Computed values

[rev-vdW-DF2//r²SCAN+rVV10] H2O on clean AlN(10-10), coverage 1.08 per nm², reacted: split into OH (on Al) and H (on N), 1 O-H bond opened (remark: not checked against measurements): reactive adsorption energy from the gas (negative if exothermic) = -2.93 eV